B2S3 [Cmc21]; r2SCAN+D3(BJ); orientationally averaged effective hole mass (harmonic average) 0.471 m₀
Cd4ZnSTe4 [R3m]; TASK; orientationally averaged effective hole mass (harmonic average) 0.317 m₀
KScS2 [P-3m1]; DFT-PBEsol; orientationally averaged effective hole mass (harmonic average) 0.468 m₀; Voigt–Reuss–Hill shear modulus 31.08 GPa; Hill-averaged Young's modulus 77.80 GPa; elastic constant C11 99.79 GPa; elastic constant C12 32.73 GPa
CsAcTe2 [P63/mmc]; MVS; orientationally averaged effective hole mass (harmonic average) 0.803 m₀
InGaS2Te [Cc]; AM05 (remark: doubtful); orientationally averaged effective hole mass (harmonic average) 1.924 m₀
Cs2ThBr6 [P-3m1]; MGGAC (remark: doubtful); orientationally averaged effective hole mass (harmonic average) 1.703 m₀
GaAl2P2N [Imm2]; DFT-r2SCAN; orientationally averaged effective hole mass (harmonic average) 0.353 m₀
Ba3GeS4O [R3m]; DFT-HSE06 (remark: doubtful); orientationally averaged effective hole mass (harmonic average) 1.678 m₀
LuSbCl6 [C2]; rVV10; orientationally averaged effective hole mass (harmonic average) 2.108 m₀; Voigt–Reuss–Hill shear modulus 6.45 GPa; Hill-averaged Young's modulus 16.82 GPa; Poisson's ratio (Voigt–Reuss–Hill average) 0.303
HgMg3Se3Te [P3m1]; DFT-PBEsol; orientationally averaged effective hole mass (harmonic average) 0.209 m₀; Voigt–Reuss–Hill shear modulus 13.31 GPa; Hill-averaged Young's modulus 36.28 GPa; elastic constant C11 65.81 GPa; elastic constant C12 38.98 GPa
BaAg2Te2 [P-3m1]; MS2; orientationally averaged effective hole mass (harmonic average) 0.208 m₀
MgCdZn2Se4 [Pmm2]; DFT (LDA); orientationally averaged effective hole mass (harmonic average) 0.257 m₀